DFT results

formula  space group  case  functional  remark  result
K2CdO2  I4/mmm  -  PBEsol+D3(BJ)  doubtful: it includes the strain energy of another functional's geometry  ΔHf -1.18 eV/atom
Rb2AgIrCl6  I4/m  -  HSE06  -  cell volume per atom 26.3 Å^3/atom
IrNbTaTi  F-43m  -0.5% biaxial strain parallel to (001)  PET-MAD-S 1.6 (machine-learned potential)  -  cell volume per atom 16.2 Å^3/atom
Sn3ZrS3Se5  P3m1  -  rVV10  -  cell volume per atom 25.6 Å^3/atom
Cu4AgRh  F-43m  -  PET-MAD-S 1.6 (machine-learned potential)  -  Voigt–Reuss–Hill shear modulus 59.97 GPa; isotropic Young's modulus in the Voigt–Reuss–Hill (VRH) scheme 158.5 GPa; C11 206.1 GPa; C12 119.2 GPa; C44 74.43 GPa; Hill-averaged Poisson ratio 0.322
BiCo  P63/mmc  at the lattice parameters of CoSb  LDA  -  magnetic moment per atom 0.00 μ_B/atom
Ti3WCN3  P4/mmm  -  PBEsol  -  C33 719.6 GPa; C44 169.5 GPa; Hill-averaged Poisson ratio 0.245; vL (polycrystal) 8.418 km s⁻¹; transverse sound velocity vt of the polycrystalline aggregate 4.891 km s⁻¹; ΘD (elastic) 761.6 K
Ba2SeH2  P-3m1  under 2 GPa  MACE-MPA-0 (machine-learned potential)  -  cell volume per atom 26.2 Å^3/atom
YPd2AgGa2  P-3m1  -  PET-OMat-S (machine-learned potential)  -  Voigt–Reuss–Hill shear modulus 30.35 GPa; isotropic Young's modulus in the Voigt–Reuss–Hill (VRH) scheme 82.43 GPa; C11 172.2 GPa; C12 88.48 GPa; C13 72.34 GPa; C33 102.3 GPa
MnNiP4  P2/m  -  HSE06  -  cell volume per atom 12.8 Å^3/atom
NbF4  I4/mmm  +2% uniaxial strain along [100]  r2SCAN+rVV10+SOC  -  cell volume per atom 13.1 Å^3/atom
In2ZrY  Fm-3m  -  PBEsol  -  lowest optical-branch frequency at the BZ center (negative for an imaginary mode) 120.7 cm-1